First-principles data

TiIrAg₂ (P4/mmm, No. 123); r2SCAN; electronic density of states near the Fermi level (within about 0.2 eV): 0.667 states/eV per atom; average Fermi velocity: 3.052 10⁵ m/s; spin polarization near the Fermi level: 47.12 %; maximum local spin moment: 0.699 Bohr magnetons; direction-averaged ωp: 3.918 eV; basal-plane Drude plasma energy ħω_p: 4.325 eV
V₅Ru (Cmmm, No. 65); LDA (VWN); electronic density of states near the Fermi level (within about 0.2 eV): 0.964 states/eV per atom
Pt7Ag (Fm-3m); PBEsol+SOC (remark: doubtful); electronic density of states near the Fermi level (within about 0.2 eV): 1.244 states/eV per atom
Hf₄GeC₂P (P6̄m2, No. 187); r2SCAN-L; electronic density of states near the Fermi level (within about 0.2 eV): 0.305 states/eV per atom
LaC₂ (I4/mmm, No. 139), with the lattice vectors of EuC₂; PBEsol; electronic density of states near the Fermi level (within about 0.2 eV): 0.306 states/eV per atom; average Fermi velocity: 7.784 10⁵ m/s
Zr₅Zn (P6̄2m, No. 189), [11̄00], [112̄0] shear strain component = +2.25%; PBEsol; electronic density of states near the Fermi level (within about 0.2 eV): 0.976 states/eV per atom; strain energy: 1.540 meV/atom; τ: 1.018 GPa
CaAu₃SnGe (P6̄m2, No. 187); N12-SX; electronic density of states near the Fermi level (within about 0.2 eV): 0.354 states/eV per atom
YNb₂Ge₂ (I4/mmm, No. 139), with the lattice vectors of YV₂Ge₂; PBEsol; electronic density of states near the Fermi level (within about 0.2 eV): 0.303 states/eV per atom; direction-averaged ωp: 4.675 eV; basal-plane Drude plasma energy ħω_p: 5.069 eV; direction-averaged resistivity scaling figure of merit (ρ0λ): 16.50 10⁻¹⁶ Ω m²; basal-plane ρλ: 14.67 10⁻¹⁶ Ω m²; (ρλ)_c: 21.97 10⁻¹⁶ Ω m²
VWSi2C4 (P3m1); PBEsol; electronic density of states near the Fermi level (within about 0.2 eV): 0.324 states/eV per atom; Hill shear modulus: 98.72 GPa; isotropic Young's modulus in the Voigt–Reuss–Hill (VRH) scheme: 259.1 GPa; elastic stiffness c11: 390.6 GPa; elastic stiffness c12: 136.8 GPa; elastic stiffness c13: 145.3 GPa
In₂GaTe₂Se (P3̄m1, No. 164), (112̄0) in-plane biaxial strain of -1.5%; HSE06 (remark: doubtful); electronic density of states near the Fermi level (within about 0.2 eV): 0.401 states/eV per atom
Rh₂PtCoAl₄ (R3̄m, No. 166); r2SCAN; electronic density of states near the Fermi level (within about 0.2 eV): 0.216 states/eV per atom; spin polarization near the Fermi level: 35.43 %; maximum local spin moment: 1.335 Bohr magnetons
W₃N (P6₃22, No. 182); HSE06; electronic density of states near the Fermi level (within about 0.2 eV): 0.393 states/eV per atom
Fe₂Pt₃ (I4/mmm, No. 139), with the lattice vectors of Fe₂Ni₃; BLYP; electronic density of states near the Fermi level (within about 0.2 eV): 0.947 states/eV per atom; spin polarization near the Fermi level: 16.86 %; maximum local spin moment: 2.338 Bohr magnetons
PtCu2Al (I-4m2); PBEsol; electronic density of states near the Fermi level (within about 0.2 eV): 0.334 states/eV per atom; average Fermi velocity: 7.851 10⁵ m/s; Hill shear modulus: 57.62 GPa; isotropic Young's modulus in the Voigt–Reuss–Hill (VRH) scheme: 156.8 GPa; elastic stiffness c11: 229.9 GPa; elastic stiffness c12: 154.6 GPa
TiCr₅ (C2/m, No. 12), with the lattice vectors of TiV₅; LDA; electronic density of states near the Fermi level (within about 0.2 eV): 0.848 states/eV per atom
BaLaPd₂P₂ (P3̄m1, No. 164); HSE06; electronic density of states near the Fermi level (within about 0.2 eV): 0.210 states/eV per atom
PtRh₂ (Cmcm, No. 63); TM; electronic density of states near the Fermi level (within about 0.2 eV): 1.891 states/eV per atom
TiCu₂ (P4/nmm, No. 129); PBEsol; electronic density of states near the Fermi level (within about 0.2 eV): 0.503 states/eV per atom; Hill shear modulus: 60.54 GPa; isotropic Young's modulus in the Voigt–Reuss–Hill (VRH) scheme: 160.1 GPa; elastic stiffness c11: 185.2 GPa; elastic stiffness c12: 134.1 GPa; elastic stiffness c13: 125.7 GPa
SrIrRh (Imma, No. 74); PBEsol; electronic density of states near the Fermi level (within about 0.2 eV): 1.020 states/eV per atom; Hill shear modulus: 54.16 GPa; isotropic Young's modulus in the Voigt–Reuss–Hill (VRH) scheme: 144.5 GPa; direction-averaged ωp: 3.815 eV; direction-averaged resistivity scaling figure of merit (ρ0λ): 12.89 10⁻¹⁶ Ω m²; Poisson's ratio (Hill): 0.334
Mg₄Pt₃AuGa₂ (C2, No. 5), (001) in-plane biaxial strain of +3%; optB86b-vdW; electronic density of states near the Fermi level (within about 0.2 eV): 0.307 states/eV per atom
Pd₄ZnGaP (P4/mmm, No. 123); r2SCAN (remark: doubtful); electronic density of states near the Fermi level (within about 0.2 eV): 0.545 states/eV per atom
Pb4CoCuAg2N2 (I4/mmm); PBEsol; electronic density of states near the Fermi level (within about 0.2 eV): 0.462 states/eV per atom
HfMoN (P4/nmm, No. 129); HSE06; electronic density of states near the Fermi level (within about 0.2 eV): 0.273 states/eV per atom
Sc6Al2CN (Fm-3m), -2.4% uniaxial strain along [111]; r2SCAN; electronic density of states near the Fermi level (within about 0.2 eV): 0.312 states/eV per atom; strain energy: 7.014 meV/atom; longitudinal stress in uniaxial tension (+) or compression (−): -5.356 GPa